Simulation summary

Q: What does DFT-HSE06 give for Mg3CdS4 in P-43m (remark: doubtful: it includes the strain energy of another functional's geometry)?
A: The MgS–CdS mixing energy (F-43m endmembers as reference) is -0.211 meV atom⁻¹.